Calculated properties

| compound | symmetry | theory | electrical resistivity at 300 K [μΩ cm] | experimental value |
|---|---|---|---|---|
| HfIr2Mg | Fm-3m | r2SCAN meta-GGA | 9.8 | - |
| N3SiTi4 | R-3m | r2SCAN meta-GGA | 39.7 | - |
| CHf2In MAX phase | - | r2SCAN meta-GGA | 12.5 | resistivity = 55 μΩ cm (211 MAX phase, 300 K) |
| GeMoZr | Cmce | r2SCAN meta-GGA | 57.1 | - |